Simulation summary

r2SCAN predicts that a silver substitutional on titanium (site 2 of 3) in HfTi$_{6}$SiC$_{4}$ in P-6m2 (on 1 of 24 sublattice sites) has an a-axis length of 3.068 Å, a cell parameter along the c axis of 18.94 Å, an average nearest-neighbor distance at the 3-coordinate dopant site of 2.305 Å and a ΔV/V (per-atom volumes) of 0.308 %. r2SCAN gives the scandium indium telluride ScIn$_{2}$Te$_{4}$ in Imma an average volume per atom of 33.7 Å3/atom. MS-PBEl predicts that a (010)-oriented surface of hafnium zirconium titanium nitride Hf$_{2}$ZrTiN$_{2}$ in Amm2 (thickness t = 11.2 Å) (remark: doubtful: it includes the strain energy of another functional's geometry) has an E$_{surf}$ of 2.29 J/m2. HSE06 predicts that the vanadium niobium oxide VNbO$_{4}$ in C2/m has an a-axis length of 12.55 Å, a lattice parameter b of 3.815 Å, a cell parameter along the c axis of 6.675 Å, a mass density of 4.532 g cm⁻³, an average distance from each atom to its closest neighbor of 1.888 Å and a cell angle beta (conventional cell) of 107.7 degrees. LDA gives the tantalum tungsten molybdenum nitride TaWMo$_{3}$N$_{5}$ in P3m1 a density of states within about 0.4 eV of the Fermi energy of 0.504 states/eV per atom. r2SCAN predicts that a gallium substitutional on zinc in chalcopyrite zinc silicon arsenide in I-42d (on 1 of 8 sublattice sites) has an a-axis length of 5.647 Å, a cell parameter along the c axis of 10.84 Å, an average nearest-neighbor distance at the 4-coordinate dopant site of 2.471 Å and a ΔV/V (per-atom volumes) of 0.649 %. CHGNet 0.3.0 (machine-learned potential) gives bismuth cobaltite in Pnma (remark: doubtful: it relaxed to a cell whose proportions differ from the given one's by over 8%) an average volume per atom of 12.1 Å3/atom. HSE06 gives a (101)-oriented surface of SrSc$_{2}$In$_{3}$ intermetallic in P4/mmm (thickness t = 13.8 Å) a density of states within about 0.2 eV of the Fermi energy of 0.516 states/eV per atom.